| compound | theory | remark | formation energy [eV/atom] |
|---|---|---|---|
| amorphous Si54La46 oxynitride with 40% N | DFT-r2SCAN | a learned potential made the glass | -2.514 |